{"formula": "P2S3", "sg": "Pmn21", "case": "sheet, 2 layers", "xc": "rVV10", "mean electron effective mass [electron masses]": 1.44}
{"formula": "CsKSiH6", "sg": "F-43m, #216", "xc": "DFT-LDA", "mean electron effective mass [electron masses]": 0.45}